First-principles data

HgTlO (C2/m, #12); r2SCAN meta-GGA; bandgap (r2SCAN, SOC not included): 0.75 eV
CsHfCl5 (Immm); r2SCAN meta-GGA; bandgap (r2SCAN, SOC not included): 3.72 eV
AcKSeS (R3m, #160); r2SCAN meta-GGA; bandgap (r2SCAN, SOC not included): 2.98 eV
Mg$_{2}$K$_{2}$Si$_{2}$O$_{7}$ (P-31m, #162); r2SCAN meta-GGA; bandgap (r2SCAN, SOC not included): 6.06 eV
chlorapatite (Ca$_{5}$P$_{3}$O$_{12}$Cl) (P6$_{3}$/m, #176); r2SCAN meta-GGA; bandgap (r2SCAN, SOC not included): 6.18 eV
InNa$_{3}$K$_{2}$O$_{4}$ (Pnnm, #58); r2SCAN meta-GGA; bandgap (r2SCAN, SOC not included): 2.59 eV
TcSr$_{3}$H$_{7}$ (P6$_{3}$/mmc, #194); r2SCAN meta-GGA; bandgap (r2SCAN, SOC not included): 1.15 eV
Cd$_{2}$P$_{2}$O$_{7}$·2H$_{2}$O (P-1, #2); r2SCAN meta-GGA; bandgap (r2SCAN, SOC not included): 4.09 eV
Ga$_{2}$Na$_{7}$P$_{5}$ (P2$_{1}$/m, #11); r2SCAN meta-GGA; bandgap (r2SCAN, SOC not included): 1.11 eV
C$_{11}$H$_{10}$Br$_{2}$O$_{3}$ (P2$_{1}$, #4); r2SCAN meta-GGA; bandgap (r2SCAN, SOC not included): 2.31 eV
C$_{14}$H$_{14}$S$_{2}$ (P2$_{1}$/c, #14); r2SCAN meta-GGA; bandgap (r2SCAN, SOC not included): 3.49 eV
Cs3AlSb2 (Ibam); r2SCAN meta-GGA; bandgap (r2SCAN, SOC not included): 0.98 eV
C30H28Cl2N4O2Pt (P-1); r2SCAN meta-GGA; bandgap (r2SCAN, SOC not included): 2.58 eV
Hg$_{2}$GeS$_{4}$ (I-42m, #121); r2SCAN meta-GGA; bandgap (r2SCAN, SOC not included): 1.49 eV
ScBiTl$_{2}$Te$_{4}$ (P2/m, #10); r2SCAN meta-GGA; bandgap (r2SCAN, SOC not included): 0.42 eV
TaBr$_{5}$ (C2/m, #12); r2SCAN meta-GGA; bandgap (r2SCAN, SOC not included): 2.21 eV
OsFr$_{2}$O$_{2}$F$_{4}$ (C2/m, #12); r2SCAN meta-GGA; bandgap (r2SCAN, SOC not included): 1.63 eV
AlGaSr$_{2}$S$_{5}$ (Cmc2$_{1}$, #36); r2SCAN meta-GGA; bandgap (r2SCAN, SOC not included): 2.50 eV
ThSr$_{3}$Na$_{2}$S$_{6}$ (C2/m, #12); r2SCAN meta-GGA; bandgap (r2SCAN, SOC not included): 3.05 eV
Ba$_{2}$LiGe$_{3}$ (Fddd, #70); r2SCAN meta-GGA; bandgap (r2SCAN, SOC not included): 0.18 eV
KH$_{2}$ICl$_{8}$ (P-1, #2); r2SCAN meta-GGA; bandgap (r2SCAN, SOC not included): 2.27 eV
VAg$_{5}$S$_{4}$Br$_{2}$ (Amm2, #38); r2SCAN meta-GGA; bandgap (r2SCAN, SOC not included): 0.61 eV
ULa$_{2}$Sr$_{3}$As$_{6}$ (C2/m, #12); r2SCAN meta-GGA; bandgap (r2SCAN, SOC not included): 0.64 eV
Mo2O3(PO4)2 (P21/m); r2SCAN meta-GGA; bandgap (r2SCAN, SOC not included): 2.08 eV